Calculated properties

HSE run on rhombohedral ZrSeH2 in R3m, on the lattice of ZrSH2 finished: theoretical smallest direct gap = 1.031 eV
PBEsol+D3 run on triclinic Cu2CdGeSe2S2 in P1 finished: formation energy = -0.40 eV per atom
GGA-PBEsol run on cubic LaYCu4 in F-43m finished: lowest optical phonon at the zone centre (negative if imaginary) = 90.93 cm⁻¹
HSE run on rhombohedral K3ScCl6 in R-3, +2.4% uniaxial strain along [0001] (remark: without LO-TO splitting) finished: highest zone-center phonon = 280 cm⁻¹
GGA-PBEsol run on rhombohedral KInC2O6 in R-3, +0.8% biaxial strain in the (0001) plane finished: volume = 13.3 Å³ per atom
r²SCAN run on orthorhombic Pt2Pd2Zn in Immm finished: lowest optical phonon at the zone centre (negative if imaginary) = 56.25 cm⁻¹
r²SCAN run on tetragonal Sc3Pd2Ga in P4/mmm finished: resistivity from phonons at 300 K (in the basal plane) = 19.20 μΩ cm, resistivity from phonons at 300 K (along c) = 38.42 μΩ cm, electron-phonon coupling constant λ = 0.362, electrons' mean free path at 300 K = 5.990 nm
SevenNet-l3i5 (machine-learned potential) run on monoclinic K2NaInBr4 in P2/m finished: formation energy = -1.51 eV per atom
r²SCAN run on In2GeS in R-3m, on the lattice of In2SiS finished: lowest optical phonon at the zone centre (negative if imaginary) = 89.46 cm⁻¹
GGA-PBEsol run on monoclinic Mg3Te2S in Cc, +0.75% biaxial strain in the (001) plane finished: lowest optical phonon at the zone centre (negative if imaginary) = 42.69 cm⁻¹, mean electronic relative permittivity = 5.304, long-wavelength refractive index (mean over directions) = 2.303
PET-OMAD-S (machine-learned potential) run on YAgSe2 in C2 finished: formation energy = -1.20 eV per atom
SevenNet-0 (machine-learned potential) run on rhombohedral Ba4As2HBr in R-3m, +1.5% biaxial strain in the (0001) plane finished: energy relative to the unstrained cell = 2.149 meV/atom, mean in-plane stress, positive in tension = 0.684 GPa
DFT-LDA run on MgYZn2Pb in I-4m2 finished: volume = 20.2 Å³ per atom
r²SCAN run on trigonal Si3C in P3m1, at 9 GPa (remark: doubtful: the cell's symmetry or starting geometry may have kept it from a lower structure) finished: volume = 13.0 Å³ per atom
PBEsol+D3(BJ) run on orthorhombic Al2B3N5 in Imm2, -1% biaxial strain in the (001) plane finished: theoretical smallest direct gap = 3.172 eV
AM05 run on trigonal MgLaAg2Hg2 in P-3m1 finished: density of states within about 0.2 eV of the Fermi level = 0.640 states/eV per atom